{"compound": "R3c BiFeO3(11-20) on Fm-3m Na2S(110)", "method": "r2SCAN+rVV10 with HSE06 band edges", "VBO (film relative to the substrate) [eV]": 0.06, "CBO (film relative to the substrate) [eV]": -0.15}
{"compound": "Cc Cu2SiS3(010) on R-3m GeSb2Te4(0001)", "method": "r2SCAN+rVV10 with HSE06 band edges", "VBO (film relative to the substrate) [eV]": -0.76}
{"compound": "SiGe (110)/AlInP2 (100) [zincblende (110)] heterointerface", "method": "HSE06", "remark": "not checked against measurements", "VBO (film relative to the substrate) [eV]": 0.98, "CBO (film relative to the substrate) [eV]": -0.18}
{"compound": "ZnP2 (001)/Sr2GeSe4 (010) heterointerface", "method": "r2SCAN+rVV10 with HSE06 band edges", "VBO (film relative to the substrate) [eV]": 0.45, "CBO (film relative to the substrate) [eV]": -0.05}
{"compound": "SrS2 (100)/AlN (10-10) heterointerface", "method": "r2SCAN+rVV10 with HSE06 band edges", "VBO (film relative to the substrate) [eV]": 1.58, "CBO (film relative to the substrate) [eV]": -1.69}
{"compound": "LaOF (100)/ZnWO4 (110) heterointerface", "method": "r2SCAN+rVV10 with HSE06 band edges", "VBO (film relative to the substrate) [eV]": 1.06, "CBO (film relative to the substrate) [eV]": 3.11}
{"compound": "Si3Ge (112) [diamond structure (110)]/cubic ZnS (110) heterointerface", "method": "HSE06", "remark": "not checked against measurements", "VBO (film relative to the substrate) [eV]": 2.03, "CBO (film relative to the substrate) [eV]": -0.54}
{"compound": "AlF3 (10-14)/RuSi (110) heterointerface", "method": "r2SCAN+rVV10 with HSE06 band edges", "VBO (film relative to the substrate) [eV]": -7.25, "CBO (film relative to the substrate) [eV]": 2.80}
{"compound": "InAs (110)/InGaSb2 (100) [zincblende (110)] heterointerface, coincidence cell 3", "method": "HSE06", "remark": "this method missed its lab check", "VBO (film relative to the substrate) [eV]": -0.70, "CBO (film relative to the substrate) [eV]": -0.53}
{"compound": "Sr2TiO4 (001)/BaTe (100) heterointerface", "method": "r2SCAN+rVV10 with HSE06 band edges", "VBO (film relative to the substrate) [eV]": -1.32, "CBO (film relative to the substrate) [eV]": 0.17}
{"compound": "ZnSnF6 (01-12)/tetragonal ZrO2 (100) heterointerface", "method": "r2SCAN+rVV10 with HSE06 band edges", "VBO (film relative to the substrate) [eV]": -4.90, "CBO (film relative to the substrate) [eV]": -4.27}
{"compound": "InGaP2 (100) [zincblende (110)]/GdInO3 (11-20) heterointerface", "method": "r2SCAN+rVV10 with HSE06 band edges", "remark": "4f levels left out", "VBO (film relative to the substrate) [eV]": 1.92, "CBO (film relative to the substrate) [eV]": 0.16}
{"compound": "AlInAs2 (112) [zincblende (110)]/ZnGeAs2 (110) heterointerface, coincidence cell 2", "method": "r2SCAN+rVV10", "remark": "not checked against measurements", "VBO (film relative to the substrate) [eV]": -0.21, "CBO (film relative to the substrate) [eV]": 0.33}
{"compound": "P-6m2 InSe(0001) on I4/m Ga2Te5(100)", "method": "r2SCAN+rVV10 with HSE06 band edges", "VBO (film relative to the substrate) [eV]": 0.29, "CBO (film relative to the substrate) [eV]": -0.10}
{"compound": "I-4 Cu2ZnSnS4(100) on F-43m ZnS(100)", "method": "r2SCAN+rVV10 with HSE06 band edges", "VBO (film relative to the substrate) [eV]": 0.95, "CBO (film relative to the substrate) [eV]": -1.13}
{"compound": "MgSe2 (100)/ε-GaSe (0001) heterointerface", "method": "r2SCAN+rVV10 with HSE06 band edges", "VBO (film relative to the substrate) [eV]": -0.40, "CBO (film relative to the substrate) [eV]": 0.49}